| formula | space group | system | functional | remark | result |
|---|---|---|---|---|---|
| monoclinic hafnium oxide | P2$_{1}$/c, No. 14 | Sc-Ca pair (ScHf–CaHf) | HSE06 | the host may rearrange around Ca_Hf–Sc_Hf(-1); the host may rearrange around Ca_Hf(0) | binding energy (positive if they attract) (Ca_Hf(0) + Sc_Hf(-1) → Ca_Hf–Sc_Hf(-1)) 0.47 eV |
| silicon | - | Fe-C pair (Fe$_\text{i}$–C$_\text{Si}$) | HSE06 | - | binding energy (positive if they attract) (C_Si(0) + Fe_i(+1) → C_Si–Fe_i(+1)) -0.03 eV; binding energy (positive if they attract) (C_Si(0) + Fe_i(0) → C_Si–Fe_i(0)) -0.13 eV |
| monoclinic zirconia | P2$_{1}$/c, No. 14 | Sr-C pair (SrZr–CO) | HSE06 | C_O–Sr_Zr(+4) is lower with its parts further apart; the host may rearrange around C_O–Sr_Zr(+4); C_O–Sr_Zr(+4) may not be converged | binding energy (positive if they attract) (Fermi level at mid-gap) 2.50 eV |
| diamond-cubic Ge | Fd-3m | N on Ge's site next to P on Ge's site | r2SCAN | - | binding energy (positive if they attract) (N_Ge(-1) + P_Ge(+1) → N_Ge–P_Ge(0)) 1.08 eV |
| gallium nitride | - | F-Ca pair (F$_\text{i}$–Ca$_\text{Ga}$) | HSE06 | Ca_Ga–F_i can rearrange into a lower defect; F_i can rearrange into a lower defect | binding energy (positive if they attract) (Fermi level at mid-gap) 0.26 eV; binding energy (positive if they attract) (Fermi level at the conduction band's bottom) 0.26 eV |
| beta-Ga2O3 | C2/m | Zr on Ga's site next to interstitial H | HSE06 | - | binding energy (positive if they attract) (Fermi level at the host's own trapped hole's level) -0.42 eV; binding energy (positive if they attract) (Fermi level at mid-gap) -0.42 eV; binding energy (positive if they attract) (Fermi level at the conduction band's bottom) 0.34 eV; binding energy (positive if they attract) (between neutral defects) 0.34 eV |
| 2H-tungsten disulfide | - | Ta-C pair (TaW–CS) | r2SCAN | - | binding energy (positive if they attract) (C_S(0) + Ta_W(-1) → C_S–Ta_W(-1)) -0.21 eV; binding energy (positive if they attract) (C_S(-1) + Ta_W(-1) → C_S–Ta_W(-2)) -0.77 eV |
| 4H-silicon carbide | P6$_{3}$mc, No. 186 | N-N pair (NC–NC) | HSE06 | N_C–N_C(+1) may not be converged | binding energy (positive if they attract) (N_C(+1) + N_C(+1) + e⁻ → N_C–N_C(+1)) -0.11 eV |
| diamond (carbon) | - | vacancy-P pair (VC–PC) | HSE06 | - | binding energy (positive if they attract) (P_C(+1) + v_C(0) → P_C–v_C(+1)) 3.77 eV; binding energy (positive if they attract) (P_C(+1) + v_C(-1) → P_C–v_C(0)) 5.79 eV; binding energy (positive if they attract) (P_C(+1) + v_C(-2) → P_C–v_C(-1)) 9.61 eV |
| bixbyite indium oxide | - | O-O pair (O$_\text{i}$–O$_\text{i}$) | PBE0 | - | binding energy (positive if they attract) (O_i(+1) + O_i(+1) → O_i–O_i(+2)) -0.06 eV; binding energy (positive if they attract) (O_i(0) + O_i(+1) → O_i–O_i(+1)) 0.27 eV; binding energy (positive if they attract) (O_i(0) + O_i(0) → O_i–O_i(0)) 0.20 eV; binding energy (positive if they attract) (O_i(-2) + O_i(0) → O_i–O_i(-2)) 0.33 eV |
| corundum (alumina) | - | vacancy-Ge pair (VO–GeAl) | PBE0 | Ge_Al–v_O(-3) can rearrange into a lower defect; Ge_Al–v_O can rearrange into a lower defect; some electrons of Ge_Al(-3) may be the host's own | binding energy (positive if they attract) (Ge_Al(-3) + v_O(0) → Ge_Al–v_O(-3)) 3.35 eV |
| quartz (silica) | P3$_{2}$21, No. 154 | Ge-Ge pair (GeSi–GeSi) | PBE0 | - | binding energy (positive if they attract) (Ge_Si(0) + Ge_Si(0) → Ge_Si–Ge_Si(0)) 0.01 eV |
| rhombohedral lanthanum aluminate | R-3c, No. 167 | N-F pair (NO–FO) | PBE0 | the host may rearrange around F_O–N_O(+2) | binding energy (positive if they attract) (F_O(+1) + N_O(+1) → F_O–N_O(+2)) 0.07 eV |
| gallium arsenide | - | Li-Ga pair (Li$_\text{i}$–Ga$_\text{As}$) | r2SCAN | - | binding energy (positive if they attract) (Ga_As(0) + Li_i(+1) → Ga_As–Li_i(+1)) 0.28 eV; binding energy (positive if they attract) (Ga_As(-1) + Li_i(+1) → Ga_As–Li_i(0)) 0.55 eV; binding energy (positive if they attract) (Ga_As(-2) + Li_i(+1) → Ga_As–Li_i(-1)) 0.85 eV |
| zinc oxide | - | F-Cu pair (FO–CuZn) | HSE06 | - | binding energy (positive if they attract) (Fermi level at the valence band's top) 0.14 eV; binding energy (positive if they attract) (Fermi level at mid-gap) 0.34 eV; binding energy (positive if they attract) (Fermi level at the conduction band's bottom) 0.76 eV; binding energy (positive if they attract) (between neutral defects) 0.76 eV |
| ordered Hf$_{0.5}$Zr$_{0.5}$O$_{2}$ | Pc, No. 7 | O-Si pair (O$_\text{i}$–Si$_\text{Hf}$), long-range-ordered alloy | HSE06 | the host may rearrange around O_i(+2) | binding energy (positive if they attract) (Fermi level at the host's own trapped hole's level) 0.85 eV |